Computed values

When Zr4Pd2O [Fd-3m] is calculated with linear response in LDA, the largest Stoner product is 0.71. We ran linear response in LDA on Ba2NiRh [R3m] and found that its largest Stoner product is 0.71. We ran linear response in LDA on Ti6CN [P-31c] and found that its largest Stoner product is 0.51.